Simulation summary

ZnIr2Se4 in I41/amd, S substituting for Se, 1 in 16
functional: PBEsol
ΔE<sub>sub</sub>: -0.25 eV

Mg<sub>6</sub>LaSc in P4/mmm, tetragonal, Nb<sub>Sc</sub>, 1-in-4 replacement
functional: PET-OMAD-S (machine-learned potential)
ΔE<sub>sub</sub>: 1.73 eV

La<sub>6</sub>AuGa in C2/m, monoclinic, In<sub>Ga</sub>, 1-in-4 replacement
functional: HSE06
remark: doubtful: the cells may differ in a second way, such as a distortion that only some of them made, so their differences needn't come from the stated change
ΔE<sub>sub</sub>: 0.00 eV

Mg<sub>2</sub>InCr<sub>3</sub>S<sub>8</sub> in R-3m, rhombohedral, P<sub>S</sub> (next to 3 Cr and 1 Mg), 1-in-16 replacement
functional: LDA
remark: not the ground state; doubtful: it includes the strain energy of another functional's geometry
ΔE<sub>sub</sub>: 2.27 eV